Calculated properties

According to r2SCAN meta-GGA, La2MnPt7P3 [I-4m2] has a formation enthalpy of -1.08 eV per atom. According to r²SCAN+U, TlFeS$_2$O$_8$ [R$\bar{3}$] has a formation enthalpy of -1.59 eV per atom. At the r2SCAN meta-GGA level, Cu$_2$Sr$_5$ [C2/c] shows a formation enthalpy of 0.02 eV per atom. At the r2SCAN meta-GGA level, TiPd6In [P4/mmm] shows a formation enthalpy of -0.60 eV per atom. At the r2SCAN meta-GGA level, AlLaGe [P6$_3$/mmc] shows a formation enthalpy of -0.78 eV per atom. According to r²SCAN+rVV10, Ba2Rh3 [P-3m1] has a formation enthalpy of -0.12 eV per atom. At the r2SCAN meta-GGA level, MgLi$_2$SbS$_4$ [Imma] shows a formation enthalpy of -1.06 eV per atom. According to r2SCAN meta-GGA, Ba6Pt2In [C2/m] has a formation enthalpy of -0.58 eV per atom. According to r2SCAN meta-GGA, Mg4CuGa5 [I4] has a formation enthalpy of -0.08 eV per atom. According to r2SCAN meta-GGA, AuPt$_4$Ba$_2$Ge$_3$ [P$\bar{4}$m2] has a formation enthalpy of -0.72 eV per atom. At the r2SCAN meta-GGA level, ReNaK$_2$Cs$_2$O$_6$ [C2/m] shows a formation enthalpy of -1.79 eV per atom. According to r2SCAN meta-GGA, InZn$_3$Mg$_4$ [P4/mmm] has a formation enthalpy of -0.06 eV per atom. According to r2SCAN meta-GGA, IrNi$_3$Hf$_4$ [Pmm2] has a formation enthalpy of -0.63 eV per atom. At the r2SCAN meta-GGA level, In$_3$AuPt$_4$Ba$_2$ [P$\bar{4}$m2] shows a formation enthalpy of -0.71 eV per atom. At the r2SCAN meta-GGA level, NbTa$_2$In$_2$Se$_6$ [R32] shows a formation enthalpy of -0.83 eV per atom. At the r²SCAN+U level, BaNiC$_2$O$_6$ [R$\bar{3}$m] shows a formation enthalpy of -1.98 eV per atom. At the r²SCAN+rVV10 level, C$_{16}$H$_7$CuN$_9$ [P$\bar{1}$] shows a formation enthalpy of 0.21 eV per atom. According to r2SCAN meta-GGA, Y2FeB10 [Pbam] has a formation enthalpy of -0.53 eV per atom. According to r2SCAN meta-GGA, Zn$_4$Cu$_5$Ca$_2$ [Fmmm] has a formation enthalpy of -0.16 eV per atom. According to r2SCAN meta-GGA, Rh2Zn [C2/m] has a formation enthalpy of -0.22 eV per atom. According to r2SCAN meta-GGA, CaPdAs [Pnma] has a formation enthalpy of -1.04 eV per atom. According to r²SCAN+U+rVV10, MnCaCsBr$_5$ [C2/c] has a formation enthalpy of -1.82 eV per atom. At the r²SCAN+U level, FeCoF$_5$ [Immm] shows a formation enthalpy of -2.44 eV per atom. According to r2SCAN meta-GGA, Ru$_4$V$_3$Ta [R$\bar{3}$m] has a formation enthalpy of -0.32 eV per atom.